SrCa2H4Te (P4/mmm), gap: HSE06, wavelength: 589, thickness: 500
functional: r²SCAN with independent particles and HSE06's gap, where absorption reaches 1 per μm
remark: by direct transitions alone, 1.60 eV above the indirect gap
optical absorption edge taken at α = 1 μm⁻¹: 2.68 eV

K13Fe4O17 (P-1), gap: HSE06, wavelength: 589, thickness: 500
functional: r²SCAN+U with independent particles and HSE06's gap, where absorption reaches 1 per μm
optical absorption edge taken at α = 1 μm⁻¹: 2.03 eV